First-principles data

optPBE-vdW run on CuInSe2 in R-3m, #166, constrained to the YCuSe2 lattice finished: density of states within about 0.2 eV of the Fermi level = 0.187 states/eV per atom, mean Fermi velocity = 2.541 10⁵ m/s
DFT-r2SCAN run on TaCaBa2S6 in C2/m, #12 finished: density of states within about 0.2 eV of the Fermi level = 0.830 states/eV per atom
DFT-PBEsol run on LiVZr in P4/nmm, #129, pressure: 2.5 GPa finished: density of states within about 0.2 eV of the Fermi level = 0.824 states/eV per atom
DFT-PBEsol run on LaScPS in R3m finished: density of states within about 0.2 eV of the Fermi level = 0.356 states/eV per atom, mean Fermi velocity = 6.356 10⁵ m/s, shear modulus (Hill average) = 52.84 GPa, Young's modulus (Hill average) = 132.9 GPa, elastic constant C11 = 153.7 GPa, elastic constant C12 = 46.96 GPa
DFT-PBEsol run on LaEr2Al in P4/mmm, on the lattice of LaEr2In (remark: doubtful) finished: density of states within about 0.2 eV of the Fermi level = 3.595 states/eV per atom
DFT-HSE06 run on ordered Ti0.5Zr0.5C in R-3m, #166 finished: density of states within about 0.2 eV of the Fermi level = 0.105 states/eV per atom
DFT-HSE06 run on GeSbTe3 in R3m, #160 finished: density of states within about 0.2 eV of the Fermi level = 0.485 states/eV per atom
WC run on AlInNb4C2 in P-6m2, #187 finished: density of states within about 0.2 eV of the Fermi level = 0.447 states/eV per atom
r2SCAN+rVV10+SOC run on Al2W in Cmcm, #63, pressure: 3 GPa finished: density of states within about 0.2 eV of the Fermi level = 0.243 states/eV per atom
DFT-PBEsol run on InCdRh2 in P4/mmm, #123 finished: density of states within about 0.2 eV of the Fermi level = 0.355 states/eV per atom, mean Fermi velocity = 5.636 10⁵ m/s, shear modulus (Hill average) = 70.33 GPa, Young's modulus (Hill average) = 185.3 GPa, elastic constant C11 = 226.3 GPa, elastic constant C12 = 142.5 GPa
rMS-RPBEl run on TiZrAs in I4/mmm, #139, pressure: 5 GPa finished: density of states within about 0.2 eV of the Fermi level = 0.498 states/eV per atom
DFT-HSE06 run on NiCo2Ru2 in P2/m, #10, (001) biaxial strain, ε = -1% finished: density of states within about 0.2 eV of the Fermi level = 0.416 states/eV per atom, spin polarisation near the Fermi level = -0.29 %, largest spin moment on one atom = 2.269 μB
DFT-PBEsol run on CaSc2In3 in P4/mmm finished: density of states within about 0.2 eV of the Fermi level = 0.745 states/eV per atom, shear modulus (Hill average) = 23.16 GPa, Young's modulus (Hill average) = 61.34 GPa, elastic constant C11 = 64.81 GPa, elastic constant C12 = 55.00 GPa, elastic constant C13 = 54.11 GPa
N12 run on TaNi2Si2 in I4/mmm finished: density of states within about 0.2 eV of the Fermi level = 0.439 states/eV per atom
mBEEF run on SnTiBa2Se6 in Fm-3m, #225 (remark: doubtful) finished: density of states within about 0.2 eV of the Fermi level = 0.357 states/eV per atom
r2SCAN+SOC run on AlGa2ZnBa in I-4m2, #119, -1% axial strain in the [001] direction finished: density of states within about 0.2 eV of the Fermi level = 0.331 states/eV per atom, energy relative to the unstrained cell = 0.423 meV/atom, uniaxial stress, positive in tension = -0.700 GPa
DFT-PBEsol run on TaHfB4 in P6/mmm, #191, constrained to the HfZrB4 lattice finished: density of states within about 0.2 eV of the Fermi level = 0.235 states/eV per atom, Drude plasma energy (mean over directions) = 7.046 eV, Drude plasma energy (in the basal plane) = 7.189 eV, Drude plasma energy (along c) = 6.749 eV, resistivity times mean free path, ρλ (mean over directions) = 9.120 10⁻¹⁶ Ω m², resistivity times mean free path, ρλ (in the basal plane) = 8.756 10⁻¹⁶ Ω m²
DFT (LDA) run on PbMoY in P4/nmm, #129, constrained to the YMoGe lattice finished: density of states within about 0.2 eV of the Fermi level = 0.847 states/eV per atom
OFR2 run on copper(II) selenide (CuSe) in Pmmn, #59 finished: density of states within about 0.2 eV of the Fermi level = 0.485 states/eV per atom
r2SCAN+SOC run on AlNbHf2C4 in Pmmm, #47, constrained to the Hf2ZrAlC4 lattice finished: density of states within about 0.2 eV of the Fermi level = 0.128 states/eV per atom
LDA (VWN) run on CuZr2As4 in P-4m2, #115 finished: density of states within about 0.2 eV of the Fermi level = 0.257 states/eV per atom
DFT-HSE06 run on AlZn3 in R-3m, +1.5% biaxial strain in the (0001) plane finished: density of states within about 0.2 eV of the Fermi level = 0.244 states/eV per atom, mean Fermi velocity = 15.36 10⁵ m/s
LDA (VWN) run on Ge2Si in I4/mcm, #140 finished: density of states within about 0.2 eV of the Fermi level = 0.401 states/eV per atom
DFT-HSE06 run on ScZnGaIn in Pmmm finished: density of states within about 0.2 eV of the Fermi level = 0.239 states/eV per atom, mean Fermi velocity = 9.736 10⁵ m/s